Calculated properties

Crystal	Case	Theory	Remark	Lower limit of log10 r_uptake(Cu(111)) − log10 r_uptake(SiOCH) at 150 °C	Lower limit of log10 r_uptake(Cu(111)) − log10 r_uptake(SiOCH) at 250 °C	Lower limit of log10 r_uptake(Cu(111)) − log10 r_uptake(SiOCH) at 350 °C	Upper limit of log10 of the uptake rate on Cu(111) over that on SiOCH at 150 °C	Upper limit of log10 of the uptake rate on Cu(111) over that on SiOCH at 250 °C	Upper limit of log10 of the uptake rate on Cu(111) over that on SiOCH at 350 °C
bare Cu(111) surface versus a methylated amorphous SiO₂ surface used to model SiOCH, with 2.8 Si-CH₃ and 1.4 OH per nm²	initial uptake of dicarbonyl(cyclopentadienyl)(ethyl)ruthenium after the inhibitor bis(dimethylamino)dimethylsilane (100 Pa; a full layer wherever it stays), precursor at 10 Pa	transition-state theory on r2SCAN+rVV10 (no better than guessing on published processes)	this method missed its lab check on sticking probabilities; first steps on ideal surfaces, not a film's selectivity; one patch of a glass that a learned potential made; the limits are for a further step that takes 1 s or no time; the slab may have a lower form; this approach missed its lab check on selectivity; uptake on Cu(111) may be too low	17.2	10.8	8.4	21.8	17.7	14.7